Computed values

Within r²SCAN+rVV10, a free-standing (-111) film of 5 cation layers cut from monoclinic (P21/c) ZrO2 (with 3 NH3 taken up on each face per 44 Å² cell) (remark: not checked against measurements; sensitive to the arrangement of H; the k-mesh can miss a band edge) is found to have an ionisation energy (mean of both faces) of 4.52 eV, an electron affinity (mean of both faces) of 0.73 eV and a calculated band gap (counting any surface states) of 3.80 eV.

Within one-shot HSE06 on r²SCAN+rVV10 orbitals and geometries, a free-standing (110) film of 10 cation layers cut from anatase (I41/amd) TiO2 (bare) (remark: this method missed its lab check; the k-mesh can miss a band edge) is found to have an ionisation energy (from the bulk band edge, mean of both faces) of 7.96 eV.

a free-standing (011) slab of polar orthorhombic (Pca21) HfO2 with 8 cation layers (polar axis c, with 3 H2O taken up on each face per 37 Å² cell) was studied in one-shot HSE06 on r²SCAN+rVV10 orbitals and geometries (remark: not checked against measurements; sensitive to the arrangement of H; the k-mesh can miss a band edge), where its ionisation energy (polarization's positive face) equals 5.24 eV, its ionisation energy (polarization's negative face) equals 7.74 eV, its electron affinity (polarization's positive face) equals 0.85 eV, its electron affinity (polarization's negative face) equals 3.36 eV and its calculated band gap (counting any surface states) equals 4.39 eV.

a free-standing (001) slab of polar orthorhombic (Pca21) Hf0.5Zr0.5O2 with 3 cation layers (polar axis c, Hf and Zr in alternate planes, with 2 H2O taken up on each face and 1 × (H⁺ taken off on the positive face and H⁺ added on the negative face) per 26 Å² cell) was studied in one-shot HSE06 on r²SCAN+rVV10 orbitals and geometries (remark: this method missed its lab check; sensitive to the arrangement of H; the k-mesh can miss a band edge), where its ionisation energy (from the bulk band edge, polarization's positive face) equals 6.90 eV and its ionisation energy (from the bulk band edge, polarization's negative face) equals 6.44 eV.

a free-standing (100) slab of polar orthorhombic (Pca21) Hf0.5Zr0.5O2 with 6 cation layers (polar axis c, Hf and Zr in alternate planes, 1×2 cell, bare, doped with 1 Ge for Hf per 51 Å² cell, dopants in the second cation layer at the face with the lower vacuum level before doping) was studied in one-shot HSE06 on r²SCAN+rVV10 orbitals and geometries (remark: not checked against measurements; the k-mesh can miss a band edge), where its ionisation energy (face with the higher vacuum level before doping) equals 8.36 eV, its ionisation energy (face with the lower vacuum level before doping) equals 8.23 eV, its electron affinity (face with the higher vacuum level before doping) equals 3.16 eV, its electron affinity (face with the lower vacuum level before doping) equals 3.03 eV and its calculated band gap (counting any surface states) equals 5.20 eV.

Within one-shot HSE06 on r²SCAN+rVV10 orbitals and geometries, an unsupported (0001) slab of corundum-type α-Al2O3 (space group R-3c) containing 8 cation layers (indexed on a 4.8 × 4.8 × 13.0 Å cell, with 1 HF taken up on each face per 20 Å² cell) (remark: not checked against measurements; sensitive to the arrangement of H; the k-mesh can miss a band edge) is found to have an ionisation energy (mean of both faces) of 10.39 eV, an electron affinity (mean of both faces) of 2.98 eV and a calculated band gap (counting any surface states) of 7.41 eV.

Within one-shot HSE06 on r²SCAN+rVV10 orbitals and geometries, a substrate-free (-201) film of beta-Ga2O3 (C2/m) made up of 4 cationic layers (indexed on a 12.2 × 3.0 × 5.8 Å cell, bare) (remark: not checked against measurements; the film left that phase as it relaxed, and what it became depends on the search; the k-mesh can miss a band edge) is found to have an ionisation energy (mean of both faces) of 8.85 eV, an electron affinity (mean of both faces) of 4.50 eV and a calculated band gap (counting any surface states) of 4.35 eV.